TiN (100), bare, reaction Ru(PhEt)(Et-chd) → Ru(PhEt)* + Et-chd* (Ru(PhEt)(Et-chd) = (1-ethyl-1,4-cyclohexadiene)(ethylbenzene)ruthenium) at a full inhibitor layer of ethanol (bound by EtOH → C2H5O* + ½ H2; 6.7 per nm²), 1.78 nm² cell
functional: optB88-vdW//r²SCAN+rVV10
remark: not checked against measurements; a surface atom is drawn up, over an unknown barrier; from a constrained structure, not a true saddle
transition-state energy relative to the separated reactants: 5.99 eV
TS energy on the inhibited surface relative to that on the uninhibited surface, each at its best site: 6.01 eV

bare W(110), reaction HfCp(OMe)3 → C8H13HfO3* + H* (by C-H scission; HfCp(OMe)3 = (cyclopentadienyl)trimethoxohafnium) at a full inhibitor layer of butanethiol (bound by BuSH → C4H9* + S* + ½ H2; 2.7 per nm²), 1.48 nm² cell
functional: rev-vdW-DF2//r²SCAN+rVV10
remark: not checked against measurements
transition-state energy relative to the separated reactants: 0.47 eV
ΔE‡ (from the adsorbed state): 1.23 eV
TS energy on the inhibited surface relative to that on the uninhibited surface, each at its best site: 3.14 eV
energy change of reaction from isolated reactants to adsorbed products: -0.62 eV

α-cristobalite SiO2(101) with 4.9 single silanols per nm², etch step (*O)3Sn(OH) + HF(g) + H2O(g) → (*O)3SnF + H2O(g) + H2O(g) (HF replacing OH, with H2O as the proton's relay; Sn in place of the reacting Si atom), 1.63 nm² cell
functional: HSE06-D3(BJ)//r²SCAN+rVV10 with a CCSD(T) cluster correction
remark: r2SCAN+rVV10 missed its lab check on barriers; a barrierless path may exist; a higher saddle may lie on the way; the saddle covers only a later part of the step
transition-state energy relative to the separated reactants: -1.23 eV

amorphous HfO2 with 6.7 OH per nm², reaction Hf(NMe2)4 → HfC8H24N4(H)* (in which the surface's O-H bond parts, with what it took from the surface in brackets; Hf(NMe2)4 = tetrakis(dimethylamido)hafnium) at a full inhibitor layer of methoxytrimethylsilane (bound by SiMe3(OMe) + H* → SiC3H9* + CH4O; 2.5 per nm²), less one molecule per cell,, 1.19 nm² cell
functional: rev-vdW-DF2//r²SCAN+rVV10
remark: not checked against measurements; from a constrained structure, not a true saddle; one patch of a glass that a learned potential made
transition-state energy relative to the separated reactants: -0.44 eV
ΔE‡ (from the adsorbed state): 0.39 eV
TS energy on the inhibited surface relative to that on the uninhibited surface, each at its best site: 1.43 eV